Calculations on Ba$_{2}$SrCl$_{6}$ (Immm) with r²SCAN+rVV10 yield a computed bandgap of 5.85 eV.

With r2SCAN, we obtain for Cd3O2Cl2 (P21/c) a bulk modulus K of 75 GPa.

Calculations on LaCrS$_{3}$ (Pnma) with r²SCAN+rVV10 yield an enthalpy of formation of -1.83 eV atom⁻¹.

With r2SCAN, we obtain for Sr$_{2}$Co$_{2}$GaC (Immm) a theoretical density of 5.20 g/cc, an energy relative to competing phases of 87 meV per atom, a cohesive energy of 4.04 eV atom⁻¹ and a N(E$_{F}$) of 0.39 per eV per atom.

With r²SCAN+rVV10, we obtain for Zr$_{3}$N$_{2}$S$_{2}$Cl$_{2}$ (P-3m1) an average volume per atom of 19.3 Å³ per atom.

Calculations on Gd$_{2}$UO$_{5}$ (R-3m) with r2SCAN yield a maximum on-site magnetic moment of 6.84 μ_B, a saturation magnetisation μ_0M_s of 1.25 T and a FM stabilisation energy against the most favourable competing order of -6 meV per magnetic atom.

Measurements on Ag2FeGeSe4 (phase not stated) find a formation enthalpy of -228.7 kJ/mol (298 K, first of two phase regions, EMF of galvanic cells). With r2SCAN, we obtain for Ag2FeGeSe4 (Pmn21) an enthalpy of formation of -0.27 eV atom⁻¹.

Calculations on CsNaMgI$_{4}$ (I222) with r2SCAN yield a theoretical density of 3.41 g/cc and a cohesive energy of 2.66 eV atom⁻¹.

Calculations on BaB$_{2}$O$_{4}$ (R3c) with G0W0@r²SCAN, before the exciton yield a computed QP gap E$_{g}$ (G₀W₀, no e–h interaction) of 7.89 eV.

Measurements on Pt3Si (phase not stated) find a formation enthalpy of -210.9 kJ/mol, or -0.5464 eV/atom. Calculations on monoclinic Pt$_{3}$Si with r2SCAN yield an enthalpy of formation of -0.53 eV atom⁻¹.

With G0W0@r²SCAN (with r²SCAN's spin-orbit coupling added), we obtain for AlOI (Pca21) a computed lowest direct energy gap at the G0W0 level including spin–orbit interaction of 4.00 eV and a computed offset of the smallest direct gap above the band gap in G0W0 with SOC of 0.00 eV.

With r2SCAN, we obtain for Ce$_{2}$Ru$_{5}$B$_{4}$ (Fmmm) (nonmagnetic calculation) an enthalpy of formation of -0.54 eV atom⁻¹.

Calculations on Zr$_{2}$FeNiGa$_{2}$ (Pmn2$_{1}$) with PBE yield an average volume per atom of 15.9 Å³ per atom.

With r2SCAN, we obtain for Mn$_{5}$CoGa$_{2}$ (P-4m2) an average volume per atom of 13.6 Å³ per atom.

Calculations on Cr$_{2}$F$_{5}$ (P-1) with r²SCAN+U yield a theoretical density of 3.34 g/cc.

Calculations on CuMnO$_{2}$ (C2/m) with r²SCAN+rVV10 yield an enthalpy of formation of -1.55 eV atom⁻¹.